Simulation summary

formula & space group & system & functional & remark & result \\
\hline
Cu1 Ni1 & P-6m2 & on the lattice of PdCu & PBEsol & - & free-carrier plasma energy in the c direction 4.043 eV; mean ρ_0 × λ over crystal directions 8.592 10⁻¹⁶ Ω m²; resistivity–mean free path product in the basal plane 7.425 10⁻¹⁶ Ω m²; c-axis resistivity–mean free path product 12.53 10⁻¹⁶ Ω m² \\
In1 V2 & I4/mmm & - & PBEsol & doubtful & free-carrier plasma energy in the c direction 2.106 eV; c-axis resistivity–mean free path product 47.49 10⁻¹⁶ Ω m² \\
Hf2 La1 Zn1 & P4/mmm & - & r²SCAN & doubtful & free-carrier plasma energy in the c direction 3.082 eV \\
Ga1 V2 & I4/mmm & - & r²SCAN & doubtful & free-carrier plasma energy in the c direction 2.116 eV; c-axis resistivity–mean free path product 39.90 10⁻¹⁶ Ω m² \\